## film of anti-ThCr2Si2-type La2BiO2 (103) on cubic Rb2Te (110)
r2SCAN+rVV10 results
minimum atom–atom distance between film and substrate: 2.75 angstrom
interface dipole potential: 0.512 eV

## film of fcc Pt (100) on cubic LiCl (100)
r2SCAN+rVV10 results
minimum atom–atom distance between film and substrate: 2.59 angstrom
interface dipole potential: 1.40 eV

## P6422 TaSi2(0001) on Pm-3m ScF3(100), fit 2
r2SCAN+rVV10 results
minimum atom–atom distance between film and substrate: 2.06 angstrom
interface dipole potential: -0.298 eV

## film of cubic ScPd3 (100) on trigonal SrZn2P2 (10-11)
r2SCAN+rVV10 results
minimum atom–atom distance between film and substrate: 2.45 angstrom
interface dipole potential: 1.17 eV